{"formula": "monoclinic Pd3PtNi6", "sg": "Pm", "xc": "r2SCAN", "mean Pt–neighbor distance (12 nearest neighbors) [Å]": 2.699, "mean Pd–neighbor distance (12 nearest neighbors) [Å]": 2.647}
{"formula": "orthorhombic Ti2CuAlPt", "sg": "Amm2", "xc": "PBEsol", "mean Pt–neighbor distance (12 nearest neighbors) [Å]": 2.747}
{"formula": "orthorhombic Fe2Pd3Pt3", "sg": "Fmmm", "xc": "PBEsol", "remark": "not the ground state", "mean Pt–neighbor distance (12 nearest neighbors) [Å]": 2.715}
{"formula": "orthorhombic Co2Pt2Cu5", "sg": "Imm2", "xc": "r2SCAN", "mean Pt–neighbor distance (12 nearest neighbors) [Å]": 2.623}
{"formula": "PdPt5CoAl2", "sg": "Fmm2", "xc": "r2SCAN", "mean Pt–neighbor distance (12 nearest neighbors) [Å]": 2.768}
{"formula": "orthorhombic MnPdPt3Zn3", "sg": "Pmmm", "xc": "r2SCAN", "mean Pt–neighbor distance (12 nearest neighbors) [Å]": 2.739}
{"formula": "Co2NiPt7Cu6", "sg": "P1", "xc": "PBEsol", "mean Pt–neighbor distance (12 nearest neighbors) [Å]": 2.689}
{"formula": "Pd4PtAg3", "sg": "Pm", "xc": "r2SCAN", "mean Pt–neighbor distance (12 nearest neighbors) [Å]": 2.803, "mean Pd–neighbor distance (12 nearest neighbors) [Å]": 2.809}
{"formula": "monoclinic Mo4Pd3Pt5", "sg": "C2", "xc": "r2SCAN", "mean Pt–neighbor distance (12 nearest neighbors) [Å]": 2.772, "mean Pd–neighbor distance (12 nearest neighbors) [Å]": 2.775}
{"formula": "monoclinic CoPd4Pt4", "sg": "Cm", "xc": "PBEsol", "mean Pt–neighbor distance (12 nearest neighbors) [Å]": 2.732, "mean Pd–neighbor distance (12 nearest neighbors) [Å]": 2.733}
{"formula": "monoclinic Fe3Co2PtNi6", "sg": "Pm", "xc": "r2SCAN", "mean Pt–neighbor distance (12 nearest neighbors) [Å]": 2.569, "mean Co–neighbor distance (12 nearest neighbors) [Å]": 2.507}
{"formula": "monoclinic PdPt5Cu4", "sg": "P2/m", "xc": "PBEsol", "mean Pt–neighbor distance (12 nearest neighbors) [Å]": 2.719, "mean Pd–neighbor distance (12 nearest neighbors) [Å]": 2.758}
{"formula": "orthorhombic Rh6Ni5Pt3", "sg": "Amm2", "xc": "PBEsol", "mean Pt–neighbor distance (12 nearest neighbors) [Å]": 2.639}
{"formula": "monoclinic FePtNi2", "sg": "Pm", "xc": "r2SCAN", "mean Pt–neighbor distance (12 nearest neighbors) [Å]": 2.588}
{"formula": "orthorhombic RePt3Fe4", "sg": "Fmm2", "xc": "PBEsol", "remark": "not the ground state; doubtful", "mean Pt–neighbor distance (12 nearest neighbors) [Å]": 2.647}
{"formula": "orthorhombic PdPt5AlIn", "sg": "Immm", "xc": "r2SCAN", "mean Pt–neighbor distance (12 nearest neighbors) [Å]": 2.794}